First-principles data

SiH3Cl* → SiH3* + Cl* over Si-terminated tetragonal MoSi2(112) in the presence of 4.0 N(CH3)2 per nm², surface cell area 1.24 nm² by harmonic transition-state theory on rev-vdW-DF2 (remark: this method missed its lab check on clean surfaces' barriers; the barrier may be too low, as DFT didn't follow the whole path) -> log10 of the rate constant of the forward reaction in s⁻¹ at 200 °C -3.3, log10 of the rate constant of the forward reaction in s⁻¹ at 300 °C -0.6, log10 of the rate constant of the forward reaction in s⁻¹ at 400 °C 1.3, log10 of the reactive sticking coefficient at 300 °C, neglecting site blocking by the layer -13.5